Calculated properties

compound, space group, case, method, remark, result
Sb₄AsTe₇, P3̄m1, -, rVV10, -, lattice parameter along the a axis 4.440 angstrom; c-axis lattice parameter 23.22 angstrom
SrPd₄In, F4̄3m, "neutral Sr-on-In antisite, 24-atom supercell, elemental reference states", r2SCAN+rVV10, -, defect formation energy -0.69 eV
PtGaSi, P4/nmm, "(101)-oriented surface, 10.1 Å thick layer", DFT (LDA), -, work function 4.95 eV
Mg5Rh6Si, Cmmm, -, SOGGA, doubtful: it includes the strain energy of another functional's geometry, formation energy from the elements -0.54 eV/atom
ScAuSn, P6̄2m, -, r2SCAN+D3(BJ)+SOC, doubtful: it includes the strain energy of another functional's geometry, formation energy from the elements -0.71 eV/atom
RbIrPoO6, P312, "neutral Po interstitial, 27-atom cell", DFT-r2SCAN, -, calculated largest E_g near the Fermi energy 0.308 eV; calculated occupied-unoccupied gap 0.308 eV
VIr₈Ni₂, P1̄, "Pd at the Ir position (site 4 of 4), 1 of 24 replaced", DFT-r2SCAN, -, substitution energy E_sub 0.47 eV
BaCu₂P₂, P4/nmm, "(100)-oriented surface, 4.2 Å thick layer", DFT-r2SCAN, -, nearest-neighbor distance averaged over all atoms 2.475 angstrom; separation of the film's two opposite outermost atomic planes 2.896 angstrom; closest atom–atom distance 2.271 angstrom
CuGeAsTe, R3m, "Sn at the As position, 1 of 7 replaced", MS0, -, density of states N(E) averaged over approximately E_F ± 0.4 eV 0.258 states/eV per atom
ordered WSe₁.₅Te₀.₅, P2/m, "free-standing 2D crystal, 1 layer thick", r2SCAN+D3(BJ)-ATM, -, cleaving energy 0.33 J/m2
PdAu12Ag3, P4/mmm, "neutral H interstitial, 32-atom cell, from the pure elements", DFT (LDA), doubtful: it includes the strain energy of another functional's geometry, defect formation energy -0.02 eV
Zr₃N, R3̄c, "(101̄0)-oriented surface, 8.1 Å thick layer", DFT-r2SCAN, -, work function 3.04 eV